Within LDA, an isolated sheet of HfPtSe2Te2 (Pm) (2L) is found to have a near-Fermi-level density of states (DOS, window half-width ≈ 0.2 eV) of 0.256 states/eV per atom.
An isolated sheet of 1T-TiSe2 (2L) was studied in PBE, where its near-Fermi-level density of states (DOS, window half-width ≈ 0.2 eV) equals 0.282 states/eV per atom.
HfZr2N3 (P-3m1) was studied in PBE, where its near-Fermi-level density of states (DOS, window half-width ≈ 0.2 eV) equals 0.317 states/eV per atom, its modulus of rigidity (Hill average) equals 153.9 GPa, its Hill-averaged Young's modulus equals 384.3 GPa, its elastic stiffness coefficient c11 equals 451.6 GPa, its elastic stiffness coefficient c12 equals 141.2 GPa and its elastic stiffness coefficient c13 equals 171.8 GPa.
Within r2SCAN+rVV10, the TiMoC (11-20) surface (P3m1) (d_slab = 7.5 Å) is found to have a near-Fermi-level density of states (DOS, window half-width ≈ 0.2 eV) of 0.724 states/eV per atom.
the ZnPb (110) surface (Pm-3m) (d_slab = 15.5 Å) was studied in RPBE, where its near-Fermi-level density of states (DOS, window half-width ≈ 0.2 eV) equals 0.500 states/eV per atom.
Within PBE, the (110) surface of NiSi2 (Fm-3m) (3.8 Å film) (remark: doubtful) is found to have a near-Fermi-level density of states (DOS, window half-width ≈ 0.2 eV) of 0.282 states/eV per atom.
the Pt (110) surface (Fm-3m) (d_slab = 6.9 Å) was studied in PBEsol, where its near-Fermi-level density of states (DOS, window half-width ≈ 0.2 eV) equals 1.862 states/eV per atom.
Within RPBE, the (110) surface of LaAu (Pm-3m) (21.0 Å film) is found to have a near-Fermi-level density of states (DOS, window half-width ≈ 0.2 eV) of 0.924 states/eV per atom.
3R-NbS2 (R3m) was studied in PBE+D3(BJ), where its near-Fermi-level density of states (DOS, window half-width ≈ 0.2 eV) equals 0.858 states/eV per atom and its average Fermi velocity equals 2.489 10⁵ m/s.
Within PBE, the (110) surface of MoNiSi (F-43m) (7.9 Å film) is found to have a near-Fermi-level density of states (DOS, window half-width ≈ 0.2 eV) of 1.067 states/eV per atom, a spin polarisation in the vicinity of the Fermi level of 35.00 % and a maximum local spin moment of 0.771 μ_B.
the YSc (11-20) surface (P-6m2) (d_slab = 13.8 Å) was studied in PBEsol, where its near-Fermi-level density of states (DOS, window half-width ≈ 0.2 eV) equals 1.952 states/eV per atom.
Within PBE, the ScHfCo2 (110) surface (Fm-3m) (d_slab = 4.4 Å) is found to have a near-Fermi-level density of states (DOS, window half-width ≈ 0.2 eV) of 0.947 states/eV per atom and a maximum local spin moment of 0.000 μ_B.